Simulation summary

Sn3GeSi2N8 (No. 6), (001)-plane biaxial strain: -2% by GGA-PBE → longest Si bond length in the first coordination shell 1.816 Å, strain along the (001) plane normal 1.506 %